*MoN(CO) → *Mo(CO) + *N over Mo(110)
functional: harmonic transition-state theory on rev-vdW-DF2
remark: this method missed its lab check on barriers
log10 of the rate constant of the forward reaction in s⁻¹ at 200 °C: 6.5
log10 of the rate constant of the forward reaction in s⁻¹ at 300 °C: 7.6
log10 of the rate constant of the forward reaction in s⁻¹ at 400 °C: 8.4
log10 of the reverse rate constant in s⁻¹ at 300 °C, per site at unit coverages: 11.1

*BH2Cl → *BH2 + *Cl over Ru(0001)
functional: harmonic transition-state theory on r²SCAN+rVV10//rev-vdW-DF2
remark: the same calculation in rev-vdW-DF2 missed its lab check on barriers
log10 of the rate constant of the forward reaction in s⁻¹ at 200 °C: 9.9
log10 of the rate constant of the forward reaction in s⁻¹ at 300 °C: 10.4
log10 of the rate constant of the forward reaction in s⁻¹ at 400 °C: 10.8
log10 of the reverse rate constant in s⁻¹ at 300 °C, per site at unit coverages: 5.6
common logarithm of the reaction probability per molecule striking the surface from the gas at 300 °C: 0.0